Simulation summary

Compound & System & Functional & Remark & Band shift due to the defect at cation plane 1, relative to E$_{F}$ [eV] & Band shift due to the defect at cation plane 2, relative to E$_{F}$ [eV] & Band shift due to the defect at cation plane 3, relative to E$_{F}$ [eV] & Band shift due to the defect at cation plane 4, relative to E$_{F}$ [eV] & Band shift due to the defect at cation plane 5, relative to E$_{F}$ [eV] & Band shift due to the defect at cation plane 6, relative to E$_{F}$ [eV] \\
\hline
a shorted capacitor of polar (Pca21) HfO2 (001) between Rh(110) electrodes & 8 cation planes thick, fcc Rh strained to fit the film, abrupt single-domain model, polarization counted from cubic fluorite, polarized from bottom to top, with one O moved from the film's outermost layer into the electrode at the top interface, one per 79 Å², neutral cell, planes counted from the interface that the polarization points away from & r²SCAN+rVV10 & not checked against measurements & -0.06 & -0.10 & -0.14 & -0.18 & -0.22 & -0.25 \\
short-circuited Ru(0001)/ZrO$_{2}$(111)/Ru(0001) capacitor with a polar Pca2_1 film & 6 cation planes thick, hcp Ru strained to fit the film, abrupt single-domain model, polarization counted from cubic fluorite, polarized from bottom to top, with one O vacancy just under cation plane 2 from the bottom (by its place in the cubic fluorite), on a site that is fourfold in the bulk, one per 46 Å², neutral cell, planes counted from the interface that the polarization points away from & r²SCAN+rVV10 & not checked against measurements; the defect may be spread over several sites & -0.04 & -0.02 & 0.00 & 0.15 & 0.10 & 0.02 \\
a shorted capacitor of polar (Pca21) Hf0.5Zr0.5O2 (001) between Mo(110) electrodes & 8 cation planes thick, ordered alloy, bcc Mo strained to fit the film, abrupt single-domain model, polarization counted from cubic fluorite, polarized from bottom to top, with one added H atom between cation planes 6 and 7 from the bottom, one per 79 Å², neutral cell, planes counted from the interface that the polarization points away from & r²SCAN+rVV10 & not checked against measurements & -0.03 & -0.08 & -0.12 & -0.17 & -0.22 & -0.26 \\
a shorted capacitor of polar (Pca21) Hf0.5Zr0.5O2 (001) between W(110) electrodes & 8 cation planes thick, ordered alloy, bcc W strained to fit the film, abrupt single-domain model, polarization counted from cubic fluorite, polarized from bottom to top, with one added O atom between cation planes 6 and 7 from the bottom, one per 79 Å², neutral cell, planes counted from the interface that the polarization points away from & r²SCAN+rVV10 & not checked against measurements; the added atom left the layer that it was put in & 0.06 & 0.15 & 0.23 & 0.30 & 0.33 & 0.32 \\